In2CuAu3Sn3 (P3m1)
functional: HSE06
remark: doubtful: it includes the strain energy of another functional's geometry
formation energy: -0.13 eV per atom

Hf3Cr2N5 (I4/mmm)
functional: SevenNet-l3i5 (machine-learned potential)
formation energy: -1.21 eV per atom

MgCdS2 (Pna21)
functional: PET-OMAD-S (machine-learned potential)
formation energy: -1.03 eV per atom

TaMo2C2 (P4/mbm)
functional: PBEsol
formation energy: 0.12 eV per atom

Zr3S2Te2Se2 (P1)
functional: SOGGA11
remark: doubtful: it includes the strain energy of another functional's geometry
formation energy: -1.33 eV per atom

Ta4Nb5Rh (P4/mmm)
functional: PET-MAD-S 1.6 (machine-learned potential)
formation energy: -0.10 eV per atom

SrPdIn (P-62m)
functional: GAM
remark: doubtful: it includes the strain energy of another functional's geometry
formation energy: -0.39 eV per atom

Zr6RuIn (R-3)
functional: GAM
remark: doubtful: it includes the strain energy of another functional's geometry
formation energy: -0.10 eV per atom

Cs2GeCl4Br2 (I4/mmm)
functional: PET-OMAD-S (machine-learned potential)
formation energy: -1.41 eV per atom

Pd12AlCd3 (Im-3m)
functional: mBEEF
formation energy: -0.35 eV per atom

TiVNi2Si3Ge (C2/m)
functional: PBEsol
formation energy: -0.43 eV per atom

Hf4Ti2Al3C3 (C2/c)
functional: r2SCAN-L
remark: doubtful: it includes the strain energy of another functional's geometry
formation energy: -0.77 eV per atom

Fe2RhAu (I4/mmm)
functional: r2SCAN
formation energy: -0.06 eV per atom

SrLa2S2F4 (I4/mmm)
functional: r2SCAN
formation energy: -3.73 eV per atom

Sc2IrNi2Pt (C2/m)
functional: PBEsol
formation energy: -0.76 eV per atom

MnSn4Te2Se3 (Cm)
functional: revTPSS
remark: doubtful: it includes the strain energy of another functional's geometry
formation energy: -0.36 eV per atom

Sr2Cu2ZnO2S2 (I4/mmm)
functional: SevenNet-0 (machine-learned potential)
formation energy: -1.46 eV per atom

Cd4FeOSe4 (I-4)
functional: PBEsol
formation energy: -0.50 eV per atom

LaCuCoP2 (I-4m2)
functional: rMS-RPBEl
remark: doubtful: it includes the strain energy of another functional's geometry
formation energy: -0.77 eV per atom

ordered K0.5Na0.5C (Pnma)
functional: LDA
remark: doubtful: it includes the strain energy of another functional's geometry
formation energy: 0.30 eV per atom

Cs2SO3 (P-3m1)
functional: r2SCAN+D3(BJ)
remark: doubtful: it includes the strain energy of another functional's geometry
formation energy: -1.93 eV per atom
measured: Cs2SO3 (phase not stated): formation enthalpy = -1134.7 kJ/mol (single crystal, 298 K)

Cd2Si2SbPAs2 (C2)
functional: PBEsol
formation energy: -0.06 eV per atom

SrMgLaIn (P4mm)
functional: rVV10
remark: doubtful: it includes the strain energy of another functional's geometry
formation energy: -0.27 eV per atom

Pb2Ca2SbBiS (I4mm)
functional: r2SCAN
formation energy: -0.77 eV per atom